First-principles data

| Crystal | System | Method | Mean Hf–N bond distance [Å] | Mean Hf–C bond distance [Å] | Minimum intermolecular C–H distance [Å] | Smallest intermolecular H–H separation [Å] | Smallest intermolecular C–C separation [Å] |
|---|---|---|---|---|---|---|---|
| solid Hf(C12H20N)(C7H7) (C12H20N has SMILES CC(C)(C)c1ccc(C(C)(C)C)[n-]1, C7H7 has SMILES C1=CC=C[CH-]C=C1) | hypothetical molecular crystal isostructural with its zirconium counterpart, space group P21/c, 4 formula units per primitive cell | rev-vdW-DF2 | 2.347 | 2.371 | 2.72 | 2.16 | 3.41 |